DFT results

We ran PBEsol on the Sn_{Cu} defect in 3R beta-CuCNS (R3m) (1 in 8) (remark: doubtful: differences from other cells or methods may come from unequal k-meshes, smearings or other settings) and found that its largest spin moment on one atom is 0.099 μB.